Calculations on CaAl2S4 (I422) (+0.8% uniaxial strain along [100]) with DFT (PBEsol) yield a lowest optical phonon at the zone centre (negative if imaginary) of 73.54 cm⁻¹, a mean electronic relative permittivity of 5.258 and a long-wavelength refractive index (mean over directions) of 2.293.
Calculations on FeCo4Ga5 (P4/mmm) with SevenNet-l3i5 (machine-learned potential) yield a lowest optical phonon at the zone centre (negative if imaginary) of 64.99 cm⁻¹.
With r2SCAN+D3(BJ), we obtain for C2H4N4 (P21/c, No. 14) (at 1 GPa) a lowest optical phonon at the zone centre (negative if imaginary) of 39.61 cm⁻¹.
Calculations on Pb3CdSe4 (I-42m, No. 121) with MACE-MPA-0 (machine-learned potential) yield a lowest optical phonon at the zone centre (negative if imaginary) of 15.41 cm⁻¹.
Calculations on Lu2MgS3 (P-3m1, No. 164) with DFT (PBEsol) yield a lowest optical phonon at the zone centre (negative if imaginary) of 95.45 cm⁻¹.
With rVV10, we obtain for C5H12N2S (P21/c, No. 14) (at 0.5 GPa) a lowest optical phonon at the zone centre (negative if imaginary) of 41.45 cm⁻¹.
Calculations on Ni5Ru (Amm2, No. 38) with MACE-MPA-0 (machine-learned potential) yield a lowest optical phonon at the zone centre (negative if imaginary) of 112.6 cm⁻¹.
Calculations on Cd2HgSSe2 (Cm, No. 8) with DFT (PBEsol) yield a lowest optical phonon at the zone centre (negative if imaginary) of 28.62 cm⁻¹.
With DFT (PBEsol), we obtain for Sn2PbBaO6 (R32, No. 155) a lowest optical phonon at the zone centre (negative if imaginary) of -72.01 cm⁻¹, a mean electronic relative permittivity of 5.602 and a long-wavelength refractive index (mean over directions) of 2.367.
Calculations on Pb2SrBaS4 (P2/m, No. 10) with DFT (PBEsol) yield a lowest optical phonon at the zone centre (negative if imaginary) of 37.51 cm⁻¹.
With MACE-MPA-0 (machine-learned potential), we obtain for MgZr3N4 (I4/mmm) a lowest optical phonon at the zone centre (negative if imaginary) of 143.6 cm⁻¹.
With r2SCAN meta-GGA, we obtain for AlLaO3 (Pm-3m, No. 221) (on the lattice of LaTiO3) a lowest optical phonon at the zone centre (negative if imaginary) of 34.38 cm⁻¹.
Calculations on Ni2Ir3Pd2 (R3m, No. 160) with SevenNet-0 (machine-learned potential) yield a lowest optical phonon at the zone centre (negative if imaginary) of 33.12 cm⁻¹.
Calculations on ZnCd3S2Te2 (R3m, No. 160) with MACE-MPA-0 (machine-learned potential) yield a lowest optical phonon at the zone centre (negative if imaginary) of 26.68 cm⁻¹.
With PET-OMat-S (machine-learned potential), we obtain for In8Rh4Co2SrBa (P2/m, No. 10) a lowest optical phonon at the zone centre (negative if imaginary) of 50.40 cm⁻¹.
Calculations on GaInB4 (Immm, No. 71) with MACE-MPA-0 (machine-learned potential) (remark: doubtful: it relaxed to a cell whose proportions differ from the given one's by over 8%) yield a lowest optical phonon at the zone centre (negative if imaginary) of -117.7 cm⁻¹.
With PET-MAD-S 1.6 (machine-learned potential), we obtain for Y6Mg2N (Fm-3m, No. 225) a lowest optical phonon at the zone centre (negative if imaginary) of 52.53 cm⁻¹.
Calculations on Pb2Ag6Ca (P4/mmm, No. 123) with DFT (PBEsol) yield a lowest optical phonon at the zone centre (negative if imaginary) of 47.73 cm⁻¹.
With optB88-vdW, we obtain for CuInBr4 (C2/m) a lowest optical phonon at the zone centre (negative if imaginary) of 37.22 cm⁻¹.
Calculations on Ni3Al3Co4 (P3m1, No. 156) with PET-OMat-S (machine-learned potential) yield a lowest optical phonon at the zone centre (negative if imaginary) of 43.89 cm⁻¹.
With DFT (PBEsol), we obtain for Ir2CoCr13 (P4/mmm, No. 123) (remark: doubtful) a lowest optical phonon at the zone centre (negative if imaginary) of 13.87 cm⁻¹.
With PET-OMat-S (machine-learned potential), we obtain for Mo2TiSi3C6 (P3m1, No. 156) a lowest optical phonon at the zone centre (negative if imaginary) of 36.98 cm⁻¹.
With DFT (PBEsol), we obtain for Cu4Lu (I4/m, No. 87) a lowest optical phonon at the zone centre (negative if imaginary) of 107.7 cm⁻¹.
Calculations on AlCoRuNb (Pmmm, No. 47) with DFT-LDA yield a lowest optical phonon at the zone centre (negative if imaginary) of 143.3 cm⁻¹.
With SevenNet-l3i5 (machine-learned potential), we obtain for Fe3CoPt4 (P4/mmm) a lowest optical phonon at the zone centre (negative if imaginary) of 45.17 cm⁻¹.
Calculations on Al3Mn2RhHf3 (P-62m, No. 189) with DFT (PBEsol) yield a lowest optical phonon at the zone centre (negative if imaginary) of 101.0 cm⁻¹.
Calculations on W2MoNi (Fm-3m) with BEEF-vdW yield a lowest optical phonon at the zone centre (negative if imaginary) of 114.7 cm⁻¹.
Calculations on C22H19NOSe (P1) (at 1 GPa) with r2SCAN+D3(BJ) yield a lowest optical phonon at the zone centre (negative if imaginary) of 45.82 cm⁻¹.
Calculations on GaAlAg2Te4 (Pc, No. 7) with PET-OMat-S (machine-learned potential) yield a lowest optical phonon at the zone centre (negative if imaginary) of 27.56 cm⁻¹.
With HSE06 hybrid DFT, we obtain for CoNi2Cu2Al5 (P4mm) a lowest optical phonon at the zone centre (negative if imaginary) of 90.14 cm⁻¹.
With PET-MAD-S 1.6+D3(BJ) (machine-learned potential), we obtain for C8H7NO2 (P21) a lowest optical phonon at the zone centre (negative if imaginary) of 48.91 cm⁻¹.
Calculations on GaB5N3Sb3 (Cm, No. 8) with PET-OMAD-S (machine-learned potential) yield a lowest optical phonon at the zone centre (negative if imaginary) of -51.77 cm⁻¹.